Ga4GeSb2Te (#121) by HSE06+D3 -> volume per atom 26.6 Å^3/atom
CsMo3Se3 (#176) by r2SCAN+rVV10 -> volume per atom 25.4 Å^3/atom
TiV2C3 (#164) by DFT-r2SCAN -> volume per atom 9.3 Å^3/atom
DyAgTl2 (I4/mmm) by DFT-r2SCAN -> volume per atom 23.9 Å^3/atom